First-principles data

Q: What does GGA-PBEsol give for copper (uniaxial strain ε = +2% along [110])?
A: The density of states N(E) averaged over approximately E<sub>F</sub> ± 0.2 eV is 0.300 states/eV per atom, the average Fermi velocity is 10.83 10⁵ m/s, the Drude plasma energy ħω_p averaged over directions is 9.034 eV, the orientation-averaged ρλ product is 6.552 10⁻¹⁶ Ω m², the energy relative to the unstrained structure is 1.939 meV per atom and the uniaxial tensile stress (negative in compression) is 2.724 GPa.
Measurements on unstrained Cu (Fm-3m) find a plasma energy of 8.4 eV (300 K, infrared Drude fit).

Task: estimate the LDA result for Pd<sub>3</sub>TeSe<sub>5</sub> (P3m1).
Answer: density of states N(E) averaged over approximately E<sub>F</sub> ± 0.2 eV 0.461 states/eV per atom

Q: What does WC give for HfTaNbIr (F-43m)?
A: The density of states N(E) averaged over approximately E<sub>F</sub> ± 0.2 eV is 0.799 states/eV per atom and the average Fermi velocity is 3.524 10⁵ m/s.

Q: What does LDA give for RuSn<sub>2</sub> (I4/mcm)?
A: The density of states N(E) averaged over approximately E<sub>F</sub> ± 0.2 eV is 0.627 states/eV per atom.

Q: What does LDA give for Ag<sub>3</sub>In (Pmm2) (remark: doubtful: the k-mesh, or the interpolation on it, may be too coarse)?
A: The density of states N(E) averaged over approximately E<sub>F</sub> ± 0.2 eV is 0.284 states/eV per atom.

Task: estimate the r²SCAN result for LaPt<sub>2</sub>Zn<sub>2</sub> (P4/mmm).
Answer: density of states N(E) averaged over approximately E<sub>F</sub> ± 0.2 eV 0.446 states/eV per atom, Drude plasma energy ħω_p averaged over directions 5.253 eV, in-plane Drude plasma frequency 5.877 eV, unscreened plasma frequency along c 3.702 eV, orientation-averaged ρλ product 12.57 10⁻¹⁶ Ω m² and ab-plane ρ × λ 10.15 10⁻¹⁶ Ω m²

Task: estimate the r²SCAN result for Ta<sub>3</sub>HfC<sub>4</sub> (Pmmm).
Answer: density of states N(E) averaged over approximately E<sub>F</sub> ± 0.2 eV 0.300 states/eV per atom

Q: What does HSE give for SrMgRh<sub>2</sub>Ge<sub>2</sub> (P-3m1) (constrained to the CaMgRh<sub>2</sub>Ge<sub>2</sub> lattice)?
A: The density of states N(E) averaged over approximately E<sub>F</sub> ± 0.2 eV is 0.466 states/eV per atom.